Mg<sub>5</sub>AgZn<sub>2</sub> in I4/mcm by r2SCAN+SOC => DOS within ~0.4 eV of E<sub>F</sub> 0.284 states/eV per atom
FeNi<sub>3</sub>P<sub>2</sub> in C2/c by PBEsol => DOS within ~0.4 eV of E<sub>F</sub> 0.473 states/eV per atom
Li<sub>2</sub>AuSn<sub>2</sub> in Fddd, Ag<sub>Au</sub> center, 1 in 6 by HISS => DOS within ~0.4 eV of E<sub>F</sub> 0.203 states/eV per atom
Nb<sub>2</sub>CN in P3m1, Vac<sub>Nb</sub>[0] center (site 2 of 4), 32-atom cell by mBEEF => DOS within ~0.4 eV of E<sub>F</sub> 0.317 states/eV per atom
TaNbGe4 in C2/m by PBEsol => DOS within ~0.4 eV of E<sub>F</sub> 0.304 states/eV per atom
Ti4Nb4Si5Ge3 in Pm, neutral Nb vacancy (next to 4 Ge, 2 Nb, 4 Si and 2 Ti), 32-atom cell by PBEsol => DOS within ~0.4 eV of E<sub>F</sub> 0.633 states/eV per atom
CaPd<sub>3</sub>Au<sub>2</sub> in P6/mmm, Pt<sub>Pd</sub> center, 5.56% Pt by PBEsol => DOS within ~0.4 eV of E<sub>F</sub> 0.571 states/eV per atom
TiNb2Ru6Al3 in I4/mmm, neutral Ru-on-Nb antisite, 24-atom cell by GAM => DOS within ~0.4 eV of E<sub>F</sub> 0.600 states/eV per atom
ordered PtSe<sub>1.4</sub>Te<sub>0.6</sub> in P1 by rev-vdW-DF2 => DOS within ~0.4 eV of E<sub>F</sub> 0.307 states/eV per atom
MgRh<sub>2</sub>Si in P4/mmm by rSCAN => DOS within ~0.4 eV of E<sub>F</sub> 0.337 states/eV per atom
Mo<sub>3</sub>SnS<sub>7</sub>Te in P3m1, Sc<sub>Mo</sub> center (site 1 of 3), 1 in 9 by LDA => DOS within ~0.4 eV of E<sub>F</sub> 0.203 states/eV per atom
NbW<sub>3</sub>S<sub>2</sub>Se<sub>6</sub> in Imm2, Al<sub>W</sub> center (next to 6 Se), 1 in 6 by r2SCAN+D3(BJ) => DOS within ~0.4 eV of E<sub>F</sub> 0.496 states/eV per atom